DFT results

Formula & Symmetry & Case & Theory & Remark & Result \\
\hline
amorphous multicomponent oxide with In, Ga and Zn cations in a mole ratio of 3:2:1 & - & Ga atom (bonded to 4 O; 3.33 Å from the defect) at interstitial H (charge +1; as a hydroxyl; nearest metals In at 2.5 Å, In at 2.5 Å, In at 2.6 Å, In at 3.1 Å and Ga at 3.3 Å) & DFT-r2SCAN & not checked against measurements; a learned potential made the glass; without the cell's charged background, about 0.2 eV higher per unit of positive charge; with the core hole its sign may differ & Ga 1s BE shift (initial state only) vs. mean Ga BE of the defect-free film 0.00 eV; Ga 1s BE shift (initial state only, same atom, defective minus pristine) 0.04 eV \\
amorphous multicomponent oxide with In, Ga and Zn cations in a mole ratio of 3:1:1 & - & In atom (bonded to 6 O at 2.03 to 2.33 Å), defect-free, quenched sample 8 & DFT-r2SCAN & such values missed their lab check, which had only other elements; a learned potential made the glass & ¹¹⁵In nuclear quadrupole coupling constant (C_Q) 156 MHz; asymmetry parameter η of the electric field gradient tensor 0.76 \\
amorphous indium gallium oxide with an atomic In:Ga ratio of 1:2 & - & In atom (bonded to 5 O; 3.49 Å from the defect) at interstitial H (charge -1; as H on metal; nearest metals Ga at 1.7 Å, In at 2.1 Å, Ga at 2.5 Å, Ga at 3.1 Å and Ga at 3.4 Å) & LAK on r2SCAN geometries & such values missed their lab check, which had only other elements; a learned potential made the glass; usually not the lowest form at this charge & ¹¹⁵In nuclear quadrupole coupling constant (C_Q) -283 MHz \\
ZrO2 & Pca21 & Nb(Zr) defect & DD-RSH-CAM & - & Nb–O nearest-neighbour bond length for charge -4 2.11 Å; off-center displacement of Nb (charge state -4) 0.61 Å; Nb–O nearest-neighbour bond length for charge -5 2.08 Å; off-center displacement of Nb (charge state -5) 0.65 Å \\
an As vacancy near the interface of Al2O3 on In0.5Ga0.5As(110) & - & 9.1 Å into the In0.5Ga0.5As from interface 2, the lower (110) face of In0.5Ga0.5As against Al2O3, at a site bonded to 2 Ga + 2 In & DFT-HSE06 & one site in one model & net spin magnetic moment in charge state -2 1 μB; shortest distance between neighboring atoms across the vacancy, Ga-In, charge state -2 2.73 Å; Hirshfeld spin population of the most spin-polarized atom, In, charge state -2 0.20 μB \\
monoclinic HfO2 & - & Sn(Hf)-La(Hf) complex, in its lowest form at each charge & DD-r2SCAN & the supercell may bias an open shell's anisotropy; not checked against measurements & minimum principal component of the elastic dipole tensor for q = 0 (positive = expansive) 12.3 eV; intermediate eigenvalue of the elastic dipole tensor in charge state 0 (positive for lattice expansion) 21.0 eV; maximum eigenvalue of the elastic dipole tensor Pij for q = 0 (positive = expansive) 29.0 eV \\
Al(dmap)(CH3)2 adsorbed on Al/Cu-terminated θ-CuAl2(101) & - & dmap: 1-dimethylamino-2-propoxide & rev-vdW-DF2 & this method missed its lab check on binding energies & ΔG of adsorption at 200 °C and a pressure of 10 Pa, harmonic adsorbate model -0.05 eV; ΔG of adsorption at 300 °C and a pressure of 10 Pa, harmonic adsorbate model 0.23 eV; ΔG of adsorption at 400 °C and a pressure of 10 Pa, harmonic adsorbate model 0.50 eV \\
wurtzite GaN & - & Li(Ga)-Fe(Ga) complex, in its lowest form at each charge & DFT-r2SCAN & the spin is unsure; not checked against measurements & minimum principal component of the elastic dipole tensor for q = 0 (positive = expansive) -0.8 eV; intermediate eigenvalue of the elastic dipole tensor in charge state 0 (positive for lattice expansion) -0.7 eV; maximum eigenvalue of the elastic dipole tensor Pij for q = 0 (positive = expansive) 3.9 eV \\